Computed values

Compound & Case & Functional & Remark & Transition level above valence band of 4H-SiC (-3/-4) [eV] \\
\hline
Si vacancy near the SiO$_{2}$/4H-SiC(1-100) interface & interface 2, 5.6 Å deep in SiC (4H polytype), site with C coordination number 4 & DFT-r2SCAN & one site in one model; one charge is only metastable; the same calculation in HSE06 missed its lab check & 2.96 \\